DFT results

BaPdF4 in I4/mcm by HSE06 → total magnetic moment per atom 0.00 μB per atom
tetragonal Sc4Bi2O in I4/mmm by r2SCAN → average volume per atom 21.1 Å^3/atom
(001)-oriented orthorhombic SrLaInO4 surface in Pca2_1 by r2SCAN → surface energy σ 1.02 J m⁻²
orthorhombic Gd3Si2O8Br in Ima2 by HSE06 → calculated direct gap E_g^dir 5.67 eV
tetragonal Mn3Al5 in I4/mmm by r2SCAN → lowest energy change on exchanging the positions of two dissimilar atoms 0.20 eV
BaGe(AsO4)2 in C2/m, (11-2) surface by r2SCAN → surface energy σ 0.61 J m⁻²
Ca3MgSe4 in P4/mmm by r2SCAN+rVV10 → ΔE_f -2.09 eV per atom
hexagonal Sr2NiCu in P6_3/mmc by r2SCAN+rVV10 → shear modulus G 11 GPa, Young's modulus (Y) 29 GPa